r2SCAN+rVV10 gives CsPbCl3 (space group Imma) a formation energy of -1.82 eV per atom.
r2SCAN+U predicts that rhombohedral CoFe2TcO6 (space group R3, No. 146) has a formation energy of -1.63 eV per atom.
GGA-PBE predicts that orthorhombic magnesium difluoride (MgF2) (space group Pnma, No. 62) has a formation energy of -3.47 eV per atom. Measurements on MgF2 (P42/mnm) find a formation enthalpy of -263.5 kcal/mol (single crystal, 298 K).
r²SCAN predicts that tetragonal LiRhPdAs (space group P4/nmm, No. 129) has a formation energy of -0.51 eV per atom.